DFT results

Within HSE06 ΔSCF on r2SCAN+rVV10 geometries, a Br atom (in a molecule with no bond to the surface; bonded to Ti; one of 4 alike) of intact adsorbed TiBr4 on amorphous SiO₂ bearing 4.1 OH groups per square nanometer (adsorbed at a surface density of 0.69 × 10¹⁴ per cm²) (remark: not checked against measurements; one small patch, and a learned potential made the glass; the surface is metastable, as it has a lower form) is found to have a Br 3d5/2 binding energy minus that of Br bonded to Ti in gaseous TiBr₄ of -0.75 eV.